Computed values

## CdMg2Te3 (space group Cmc2_1)
HSE06 hybrid DFT results
calculated band gap E_g: 2.77 eV